| compound | space group | system | functional | remark | result |
|---|---|---|---|---|---|
| ordered Sn0.5Ge0.5 | C2/m | (31-1) face | r2SCAN | - | specific surface energy 0.81 J/m² |
| RuPoBr6 | P2/c | - | r2SCAN+rVV10 | - | formation enthalpy -0.35 eV per atom |
| MgSe4W | I-4 | - | r2SCAN+rVV10 | - | formation enthalpy -0.54 eV per atom |
| Cu2F6Fe | C2/c | - | r2SCAN+U | - | average volume per atom 11.6 Å³/atom |
| Au3LaZn5 | Pnma | - | r2SCAN | - | formation enthalpy -0.46 eV per atom |
| Cu2Zn3O4 | Pca21 | - | r2SCAN | - | calculated density 6.00 g/cm^3; ΔE vs. competing phases 55 meV per atom; E_coh per atom 3.83 eV per atom; DOS(E_F) 0.02 per eV per atom |
| Ca2O2PbSnSr4 | P4/mmm | - | r2SCAN | - | magnetic moment per atom 0.00 μB per atom |
| LiMgTi3VN6 | C2 | - | r2SCAN | - | maximum local magnetic moment 1.05 μ_B; μ_0M_s 0.00 T; absolute DOS spin polarization at E_F 0.00 %; energy of the lowest non-ferromagnetic order relative to the ferromagnetic state -36 meV per magnetic atom |
| MoSe3 | P21 | - | r2SCAN+rVV10 | - | calculated density 5.90 g/cm^3; E_coh per atom 4.07 eV per atom |
| BeV2O6 | P43212 | - | HSE06 | - | average volume per atom 15.7 Å³/atom |
| MgOSSr | Cmcm | - | r2SCAN | - | magnetic moment per atom 0.00 μB per atom |
| yttrium manganate | P6_3cm | - | r2SCAN+U | - | formation enthalpy -3.05 eV per atom |
| Ag2CF6MnO2 | C2/m | - | HSE06 | - | calculated energy band gap 3.02 eV |
| ordered NiGa0.5Al1.5O4 | P4_122 | - | r2SCAN | - | formation enthalpy -2.51 eV per atom |
| Au5SrTi3 | P2_1/m | - | r2SCAN | - | calculated density 11.15 g/cm^3; ΔE vs. competing phases 64 meV per atom; E_coh per atom 4.18 eV per atom; DOS(E_F) 0.61 per eV per atom |
| Br6Cs2ErIn | I4/m | - | r2SCAN+rVV10 | 4f moments left out | magnetic moment per atom 0.00 μB per atom |